transition-state theory on r²SCAN+rVV10 (no better than guessing on published processes) run on bare Si(100), with buckled dimers (p(2×2)) versus dried amorphous SiO2, with strained, exposed Si and 1.4 free OH per nm², initial uptake of SnCl4 with no inhibitor, precursor supplied at 10 Pa (remark: this method missed its lab check on sticking probabilities; first steps on ideal surfaces, not a film's selectivity; one patch of a glass that a learned potential made; the slab has a lower form; this approach missed its lab check on selectivity; uptake on bare Si may be too high) finished: log10 of the uptake rate on bare Si over that on dried SiO2 (250 °C) = 2.6, log10 of the uptake rate on bare Si over that on dried SiO2 (400 °C) = 2.8, log10 of the uptake rate on bare Si over that on dried SiO2 (550 °C) = 3.0